r2SCAN+U gives La2FeGaO6 (space group P21/c) a B/G ratio of 2.06, a speed of sound (longitudinal) of 6.52 km/s, a shear sound velocity of 3.54 km/s, a Debye sound velocity v_D of 3.95 km/s, a Debye temperature (Θ_D) of 513 K and a minimum phonon thermal conductivity of 1.4 W/mK.
r2SCAN gives Ca4Ga2Ge5 (space group P2/m) an unscreened Drude plasma frequency ħω_p of 3.47 eV, a minimum unscreened ħω_p over polarizations of 3.19 eV, a position of the lowest plasmon resonance of 13.43 eV, a percentage of solar radiation absorbed by an opaque slab of 49 %, a luminous transmittance T_lum for a 10 nm thin film of 24 % and a hyperbolic bandwidth of 0.00 eV.
r2SCAN gives CaScPt (space group P4/nmm) an unscreened Drude plasma frequency ħω_p of 3.07 eV, a minimum unscreened ħω_p over polarizations of 2.57 eV, a position of the lowest plasmon resonance of 10.97 eV, a plasmonic quality factor −ε_1/ε_2 at 633 nm of 0.41, a percentage of solar radiation absorbed by an opaque slab of 48 % and a luminous transmittance T_lum for a 10 nm thin film of 44 %.
r2SCAN predicts that Sr2PtSn6 (space group P-3m1) has an interband imaginary permittivity ε″ at 0.5 eV of 54, an interband imaginary permittivity ε″ at 0.75 eV of 48, an interband imaginary permittivity ε″ at 1 eV of 40, an interband imaginary permittivity ε″ at 1.25 eV of 33, an interband imaginary permittivity ε″ at 1.5 eV of 28 and an interband imaginary permittivity ε″ at 2 eV of 20.